Computed values

Crystal & Symmetry & Case & Method & Remark & Result \\
\hline
I atom loss from gaseous RhI$_4$ to form RhI$_3$ & - & - & ωB97M-V//ωB97X-D3(BJ) & not checked against measurements; a ground state's spin is unsure & bond dissociation energy at 0 K 1.08 eV \\
a free-standing (010) film of 8 cation layers cut from polar orthorhombic (Pca21) HfO2 & - & polar axis c, with 2 H2O taken up on each face per 26 Å² cell & r2SCAN+rVV10 & not checked against measurements & polar displacement in the film's middle as a share of the bulk's (along the bulk's direction) 104 %; polar displacement of the cations relative to the anions in the film's middle (in-plane magnitude) 0.299 Å; polar displacement of the cations relative to the anions in the film's middle (out-of-plane magnitude) 0.000 Å \\
GaN (space group P63mc) with 2.08% Ge occupancy of the N sites (9.2×10²⁰ Ge atoms per cm³) & - & periodic array of neutral dopants, at the undoped r2SCAN lattice, no spin-orbit coupling & r2SCAN meta-GGA & not checked against measurements & magnetic moment per dopant 1 μB; magnetic moment on Ge 0.25 μB; magnetic moment on Ge's neighbors 0.15 μB \\
fluorinated anatase TiO2(101), with 10.3 F per nm² & - & reaction Ti(acac)* + F* + Hacac(g) → Ti(acac)2* + HF(g) at a top Ti atom (originally bonded to 4 O and 2 F), 1.16 nm² cell & r2SCAN+rVV10 & not checked against measurements; crowded by its periodic images & reaction energy of the ligand's uptake 0.26 eV \\
diamond cubic Si & Fd-3m & complex of substitutional zinc and substitutional aluminum, charge 0, spin 1/2, about Cs symmetry, nucleus: Si with 1 Zn at 2.32 Å and 3 Si at 2.33 to 2.36 Å, 4.06 Å from the atom with the most spin & r2SCAN on HSE06 geometries & the cell is far too small for this state & net spin on the atom (in its Voronoi cell) 0.003 electrons \\
isolated neutral F–Lu atom pair & - & lowest electronic state found, positive if the Lu end is positive & scalar-relativistic r2SCAN & - & dipole moment (0.5 Å apart) 1.22 D; dipole moment (0.6 Å apart) 1.13 D; dipole moment (0.7 Å apart) 0.79 D; dipole moment (0.8 Å apart) -4.53 D; dipole moment (0.9 Å apart) -3.86 D; dipole moment (1 Å apart) -4.55 D \\
CsCl-type TiOs & - & r2SCAN structure & r2SCAN+SOC & - & ballistic conductance per area (across the (001) plane) 0.317 ×10¹⁵ S/m²; ballistic conductance per area (across the (110) plane) 0.310 ×10¹⁵ S/m²; ballistic conductance per area (across the (111) plane) 0.309 ×10¹⁵ S/m² \\
O vacancy with 2 added H atoms near the amorphous HfO$_2$/amorphous In$_2$O$_3$ interface & - & 2.4 Å into the amorphous In2O3 from interface 1 & HSE06 hybrid DFT & one site in one model & net spin moment (charge state +2) 0.00 μB \\
amorphous phase of InGaZnO$_4$ (270 K/ps quench) & - & Ga atom (bonded to 4 O; 3.15 Å from the defect) at interstitial H (charge -1; as H on metal; nearest metals Zn at 1.6 Å, Zn at 2.0 Å, In at 2.7 Å, Ga at 2.8 Å and Zn at 3.1 Å) & LAK on r2SCAN geometries & such values missed their lab check; a learned potential made the glass; usually not the lowest form at this charge; includes a lasting rearrangement of the glass & quadrupole coupling C_Q of ⁷¹Ga -20.4 MHz \\
CuAl & C2/m & ruthenium at the copper position, the 4i Cu site whose nearest neighbor is Al at 2.49 Å, cell with β = 125° & RPBE + defect scattering theory & not checked against measurements & residual resistivity in the dilute limit (averaged over directions) 11.7 μΩ cm per at.% \\
L21 Ni$_2$ScAl & - & - & DFT (PBEsol) & not checked against measurements & electron-phonon coupling constant λ 0.294; transport electron-phonon coupling constant λ_tr 0.340; logarithmic average phonon energy ω_log 15.3 meV \\
amorphous In-Ga-Zn oxide (In:Ga:Zn = 2:3:1) & - & O atom (bonded to 2 In and 1 Zn at 1.85 to 2.14 Å), defect-free, quenched sample 1 & HSE06 on r2SCAN geometries & such values missed their lab check; a learned potential made the glass & quadrupole coupling C_Q of ¹⁷O 3.37 MHz \\
Ta & Im-3m & under a constant hydrostatic tension of 2 GPa, in tension along [111], other stresses relaxed, stress and strain counted from the hydrostatic state & r2SCAN meta-GGA & - & transverse strain (along [1-10], at 1% tensile strain) -0.3 %; transverse strain (along [1-10], at 2.5% tensile strain) -0.8 %; transverse strain (along [1-10], at 5% tensile strain) -1.6 %; transverse strain (along [1-10], at 7.5% tensile strain) -2.4 %; transverse strain (along [1-10], at 8.8% tensile strain) -2.9 % \\
Zr$_5$GaSn$_3$ & P6$_3$/mcm & r2SCAN structure & HSE06 hybrid DFT & - & mean Fermi velocity 4.08 ×10⁵ m/s \\
gaseous SnHI & - & name: hydridoiodotin & PBE0-D3(BJ)//ωB97X-D3(BJ) & not checked against measurements; probably a little low, as the bonds to iodine come out too short & vertical electron affinity 1.43 eV; anion vertical detachment energy 1.62 eV \\
diamond-cubic Ge & - & complex of the vacancy and the vacancy, at the measured lattice, charge -2, spin 1, about C2h symmetry, nucleus: Ge with 4 Ge at 2.45 to 2.46 Å, 6.71 Å from the atom with the most spin, mean of 2 alike & HSE06 hybrid DFT & the ground state is unsure; probably depends on the cell's size; the isotropic part lacks core polarization & isotropic ⁷³Ge hyperfine coupling a -5.80 MHz; axial ⁷³Ge hyperfine coupling b (A∥ = a + 2b) -0.30 MHz \\
polar orthorhombic (Pca21) ZrO2 with Si on 6.25% of the cation sites and uncompensated vacancies on 3.12% of the O sites & - & stress-free, one quasi-random Zr30Si2O62 cell, single domain, axis 1 the long one and 3 along the polarization as counted from fluorite & DFT-LDA & not checked against measurements & elastic constant C44 77 GPa; elastic constant C55 61 GPa; elastic constant C66 98 GPa \\
the gas-phase dissociative electron attachment e⁻ + TaMeCl2 → TaMeCl + Cl⁻ & - & - & r2SCAN-D4//ωB97X-D3(BJ) & not checked against measurements; a ground state's spin is unsure & thermochemical threshold energy at 0 K 1.61 eV \\
2H-WS2 (P63/mmc) with P on 1.56% of the S sites (5.7×10²⁰ cm⁻³) & - & bulk layered crystal, periodic array of neutral dopants, at the undoped r2SCAN+rVV10 lattice, no spin-orbit coupling & TASK on r2SCAN+rVV10 geometries & the same calculation in HSE06 missed its lab check & calculated change in the band gap (undoped host with as many holes in jellium) 0.004 eV; optical effective mass (undoped host with as many holes in jellium) 0.740 m_e; unscreened plasma energy (undoped host with as many holes in jellium) 1.03 eV \\
dissociation step N$_2$H$_4$(ad) → 2 NH$_2$(ad) on Rh(111) initially covered with 1.3 × 10¹⁴ acac per cm² & - & 1.57 nm² cell, acac: acetylacetonate & harmonic transition-state theory on optB88-vdW//rev-vdW-DF2 & the same calculation in rev-vdW-DF2 missed its lab check on clean surfaces' barriers & log10 of the forward rate constant in s⁻¹ (200 °C) 9.8; log10 of the forward rate constant in s⁻¹ (300 °C) 10.4; log10 of the forward rate constant in s⁻¹ (400 °C) 10.9; log10 of the backward rate constant in s⁻¹ (300 °C, per site at unit coverages) -0.3 \\
α-quartz SiO$_2$ & P3$_2$21 & complex of boron at the silicon position and aluminum at the silicon position, charge -1, spin 1/2, about C1 symmetry & r2SCAN on HSE06 geometries & HSE06, which gave the structure, may spread the hole too far & net spin on all the Al atoms -0.01 electrons; net spin on all the B atoms -0.02 electrons; net spin on all the O atoms 1.02 electrons; net spin on all the Si atoms 0.00 electrons \\
RuHCl3* + H* → RuCl3* + H2* on Al-terminated RuAl(100) & - & - & rev-vdW-DF2 & this method missed its lab check; a stray imaginary mode, so a lower structure may lie near; a lower minimum lies just before the saddle; no saddle was found on the path & energy of the proposed path's top above the separately adsorbed reactants 1.18 eV \\
gas-phase oxidative addition RhCp(CO) + SiH2Cl2 → Rh(SiH2Cl)CpCl(CO) & - & - & ωB97X-D3(BJ) & - & Si-Cl distance (broken bond, in the product) 2.77 Å; Si-Cl Mayer bond order (broken bond, in the product) 0.17; Rh-Si distance (new bond in the product) 2.30 Å; Rh-Si Mayer bond order (new bond in the product) 0.82; Rh-Cl distance (new bond in the product) 2.34 Å; Rh-Cl Mayer bond order (new bond in the product) 0.83 \\
the reaction Al(iPr-amd)(C2H5)2* → Al(C2H5)2* + iPr-amd* on Al/Co-terminated CoAl(110) & - & iPr-amd: N,N'-diisopropylacetamidinate & harmonic transition-state theory on optB88-vdW//rev-vdW-DF2 & the same calculation in rev-vdW-DF2 missed its lab check on barriers & log10 of the forward rate constant in s⁻¹ (200 °C) 12.6; log10 of the forward rate constant in s⁻¹ (300 °C) 12.7; log10 of the forward rate constant in s⁻¹ (400 °C) 12.8; log10 of the backward rate constant in s⁻¹ (300 °C, per site at unit coverages) 10.5; log10 of the reaction probability per collision from the gas (300 °C) 0.0 \\